a freestanding ZrO2 membrane with (100) faces and 6 cation layers, derived from the antipolar orthorhombic Pbca polymorph (indexed with a = 10.1 Å, b = 5.3 Å, c = 5.1 Å, coverage of 3 H2O per 27 Å² on each surface) was studied in HSE06 on r2SCAN+rVV10 geometries (remark: the same calculation in r2SCAN+rVV10 missed its lab check; the bare film is only metastable), where its adsorption energy per H2O relative to the bare film (negative if favorable) equals -1.152 eV.
an isolated slab with 5 metal-atom layers built from bulk P42/nmc Hf0.5Zr0.5O2 in the (101) orientation ((hkl) relative to a 3.6 Å × 3.6 Å × 5.2 Å cell, planes alternately Hf and Zr, 3 O → 2 N, 1 times per face per 45 Å² cell) was studied in r2SCAN on r2SCAN+rVV10 geometries (remark: not checked against measurements; the bare film is only metastable; it may have no barrier to the lower form; only metastable), where its reaction energy ΔE of the bare slab with NH3, giving off H2O, per 3 O removed and 2 N incorporated (ΔE < 0 favourable) equals 4.960 eV.
an isolated slab with 8 metal-atom layers built from bulk ferroelectric Pca21 HfO2 in the (011) orientation (polar axis ∥ c, double-sided NH3 adsorption at 1 per 37 Å² per face) was studied in one-shot HSE06 on r2SCAN+rVV10 orbitals and geometries (remark: not checked against measurements; includes the effect of the field from its faces' net charge; the bare film is only metastable; it may have no barrier to the lower form; only metastable), where its adsorption energy per NH3 relative to the bare film (negative if favorable) equals -1.246 eV.